Crystal	System	Functional	Remark	Ar kinetic energy after reflection [eV]	Final-to-initial energy ratio of scattered Ar [%]
α-cristobalite SiO2(101) slab terminated by 2.4 OSiMe3 per nm² and 2.4 OH per nm²	one impact of a neutral 25 eV Ar atom, incident along the normal, on a line that passes 1.79 Å from H 0.4 Å above the top and 1.19 Å from H 0.1 Å below the top, slab at 0 K	r²SCAN molecular dynamics	not checked against measurements; the total energy wasn't well conserved; one trajectory, not a mean	1.12	4.5